DFT results

triclinic BeFe8Ga7Te8O48 (space group #1)
functional: HSE06
computed band gap Eg: 2.06 eV

Cs2AlHF4 (space group P4/mmm)
functional: HSE06
computed band gap Eg: 5.57 eV

monoclinic Cs16CaHg7I8Br24(100) surface (space group #8)
functional: r²SCAN
specific surface energy: 0.09 J m⁻²

monoclinic Ca2Zn3Ga (space group #8)
functional: r²SCAN
net magnetization: 0.00 μ_B/atom

tetragonal La3MgAl2 (space group #123)
functional: r²SCAN
ρ_calc: 4.72 g/cm^3
ΔE vs. competing phases: 58 meV/atom
cohesion energy: 3.74 eV atom⁻¹
N(EF): 0.69 per eV per atom

monoclinic Sb3Te2Se2 (space group #12)
functional: r²SCAN+rVV10
formation energy: -0.13 eV atom⁻¹

triclinic MgZr6N(010) surface (space group #2)
functional: r²SCAN
remark: on (010), with the saddle 0.90 eV below the gas
Ea(H2O(g) dissociative adsorption, r2SCAN): 0.00 eV

rock-salt PaP(100) surface
functional: r²SCAN
workfunction: 3.04 eV

Y2ScN3 (space group P-3m1), (10-12) surface
functional: r²SCAN
specific surface energy: 1.13 J m⁻²

CuSbP2Te6 (space group R-3)
functional: r²SCAN+rVV10
net magnetization: 0.00 μ_B/atom

tetragonal GdCo2Si2(103) surface (space group #139)
functional: r²SCAN
workfunction: 3.99 eV

tetragonal Ta5Mo11(110) surface (space group #123)
functional: the study of adsorption in HSE06 (starting from r²SCAN's structures)
H adsorption energy (HSE06): -0.996 eV

cubic ScZr3N4 (space group #221), carbon in an interstitial position
functional: r²SCAN
lattice volume expansion due to a single carbon interstitial: 11.1 Å3
change in total cell magnetisation on addition of one carbon atom: 0.00 μB

orthorhombic HfAl (space group #62)
functional: r²SCAN
volume per atom: 18.7 Å³/atom

tetragonal Bi3O2Se3 (space group #139)
functional: r²SCAN+D4
formation energy: -0.79 eV atom⁻¹

ZnAl4As4Se (space group R3m)
functional: r²SCAN+rVV10
volume per atom: 22.7 Å³/atom